Simulation summary

Calculations on the (130) surface of Hf3AlN (Cmcm) with r2SCAN+rVV10 yield a work function of 4.01 eV.

Calculations on CuPN2(102) surface (I-42d) with r2SCAN+rVV10 yield a work function of 5.54 eV.